First-principles data

Calculations on RuMoB (No. 189) with r2SCAN yield a cell volume per atom of 11.7 A^3/atom.
Calculations on MnCoF6 (No. 123) with r²SCAN+U yield a cell volume per atom of 13.9 A^3/atom.